Simulation summary

* Al at the Σ9 symmetric tilt GB in bcc W with boundary plane (114) and tilt axis [1-10], substitutional (W replaced), solute loading 4.69 atoms per nm²: PBEsol + Landauer transport (remark: the same calculation in r2SCAN missed its lab check on pure metals' clean boundaries; may not be converged) RA_doped − RA_clean 0.42 fΩ m², area-specific resistance 1.64 fΩ m², mean electron reflectivity 61.0 %, Landauer–Büttiker conductance per unit area 0.3712 ×10¹⁵ S/m²